When HfPdAu₂(001) [Pmmn] (15.0 Å thick layer) is calculated with DFT-LDA, the electronic DOS in a window of about ±0.2 eV centered on the Fermi energy is 0.509 states/eV per atom.

When a (110) film of Sr2AuBi (about 8 Å thick, with Sb for the outermost Bi) is calculated with r²SCAN, the electron affinity χ is 2.9 eV.

We ran r²SCAN on the (111) surface of Mg6Bi2N [Fm-3m] (20.8 Å film) and found that its workfunction is 3.5 eV.

When RhAg₂Zn₅ [I4/mmm] is calculated with PET-MAD-S 1.6 (machine-learned potential), the lowest optical-branch frequency at the BZ center (negative for an imaginary mode) is 85.49 cm-1.